First-principles data

Q: What does GGA-PBEsol give for a neutral missing Br atom in antifluorite K2OsBr6 (36-atom cell) (remark: doubtful: the average over energy may be far from the value at the Fermi level itself, and can even change the other way)?
A: The density of states N(E) averaged over approximately EF ± 0.4 eV is 0.505 states/eV per atom.

Q: What does GGA-PBEsol give for a (100)-oriented Ag2 Cd1 Ge1 S4 surface in I-42m, #121 (8.4 Å film)?
A: The EA is 5.18 eV.

Q: What does HSE06 give for a (101)-oriented Ga2 Sc2 Zr1 surface in P4/mbm, #127 (12.3 Å film) (remark: doubtful: the cells may differ in a second way, such as a distortion that only some of them made, so their differences needn't come from the stated change)?
A: The density of states N(E) averaged over approximately EF ± 0.2 eV is 0.707 states/eV per atom.

Q: What does GGA-PBEsol give for Pd substituting for Rh (site 1 of 3) in Sr2Rh4AgSb3 in P-4m2 (1 in 16)?
A: The substitutional energy is 0.05 eV.

Task: estimate the r²SCAN result for ordered Cd0.5Zn0.5S in Pmm2, #25.
Answer: cell parameter a 3.960 angstrom, b 12.09 angstrom and c lattice constant 5.590 angstrom

Task: estimate the BEEF-vdW result for a (010)-oriented Nb1 O4 Y1 surface in P2/c, #13 (16.2 Å film) (remark: doubtful: it includes the strain energy of another functional's geometry).
Answer: specific surface energy 1.19 J/m²

Task: estimate the r²SCAN result for Al substituting for Ni in NiSi in Pmmn (1 in 16).
Answer: substitutional energy 2.46 eV

Task: estimate the AM05 result for a (110)-oriented In4 Sc1 Y3 surface in P4/mmm, #123 (10.3 Å film).
Answer: electron work function 3.12 eV

Task: estimate the GGA-PBEsol result for neutral Sb on the As site (site 3 of 4) in Al1 As2 Ga2 Sb1 in Pm, #6 (24-atom cell).
Answer: calculated maximum gap around the Fermi energy 0.235 eV and calculated gap between the highest occupied and lowest unoccupied levels 0.235 eV

Q: What does r²SCAN give for Au2 Lu2 Sn1 in P42/mnm, #136?
A: The cell parameter a is 7.751 angstrom, the c lattice constant is 7.332 angstrom, the crystallographic density Dx is 13.01 g/cc, the avg. NN distance rNN is 2.894 angstrom and the closest atom–atom distance is 2.822 angstrom.

Q: What does GGA-PBEsol give for a (100)-oriented Ba1 In3 Pt1 surface in I4mm, #107 (7.1 Å film)?
A: The specific surface energy is 0.81 J/m².

Q: What does HSE06 give for Cd incorporated on the Ga sublattice (site 3 of 3) in As4 Ga7 P3 in R3, #146 (1 in 14)?
A: The calculated maximum gap around the Fermi energy is 1.660 eV and the calculated gap between the highest occupied and lowest unoccupied levels is 0.000 eV.